Simulation summary

Crystal  Symmetry  Case  Functional  Remark  E_vac − E_CBM [eV]
LiFeCl4(100) surface  I-4  8.4 Å thick film  HSE  -  5.36
Ca2NH(11-20) surface  R-3m  7.1 Å thick film  HSE  -  1.30
KTlCl4(001) surface  I4_1/a  11.3 Å thick film  GGA-PBEsol  -  5.10
wurtzite LiBr(10-10) surface  -  10.7 Å thick film  r²SCAN+rVV10  -  1.76
Y2SSeH2(11-20) surface  P-3m1  7.5 Å thick film  r²SCAN+rVV10  -  3.01
SrGaAlSe4(100) surface  P4/nbm  7.7 Å thick film  TASK  -  3.01
ordered Rb0.8K0.2H(11-20) surface  R-3m  6.2 Å thick film  GGA-PBEsol  -  1.14
ordered GaSe0.75S0.25  Cm  ultrathin sheet, layer count 1  DFT-LDA  doubtful  4.17
HfSn2Se6  R-3  ultrathin sheet, layer count 1  mBEEF  -  5.81
HfZr3S8  R-3m  sheet, 2 layers  r²SCAN+D3(BJ)  -  5.36
Hg2Zn2S3Se(010) surface  Cm  4.0 Å thick film  r²SCAN  -  3.78
ordered Cs0.2K0.8H(110) surface  C2/m  11.5 Å thick film  WC  -  0.37
Ti2O3  -  (11-20) thin film, roughly 8 angstroms thick  r²SCAN  -  3.76
FeBi2F8(010) surface  C2/m  3.7 Å thick film  r²SCAN+rVV10  -  3.23
Ba3MoO6  C2/m  (010) surface, 9.1 Å film  BEEF-vdW  doubtful: the cells may differ in a second way, such as a distortion that only some of them made, so their differences needn't come from the stated change  3.36
TlBr  Cmcm  ultrathin sheet, 2-layer slab  r²SCAN+rVV10  -  2.53
Ni5O8  C2/m  (100) surface, 9.0 Å film  vdW-DF2  not the ground state  5.22
RaSr2S3(11-20) surface  P-3m1  8.7 Å thick film  GGA-PBEsol  -  1.88
Pd2GeO6  -  neutral missing oxygen atom (v(O)) (next to 1 Ge and 2 Pd) in a sheet, cell size N_atoms = 27  GGA-PBEsol  doubtful  6.38
Zr2N2O(100) surface  I4/mmm  6.0 Å thick film  r²SCAN  -  2.10
CaBi2O4(010) surface  Fdd2  8.9 Å thick film  BEEF-vdW  -  2.74
α-TeO2  P41212  (100) surface, 9.7 Å film  DFT-LDA  -  3.13
ScSbS3  P2_1/m  ultrathin sheet, 2-layer slab  r²SCAN+D3(BJ)  -  4.76
CaMgO2  -  (010) thin film, roughly 9 angstroms thick  GGA-PBEsol  -  1.26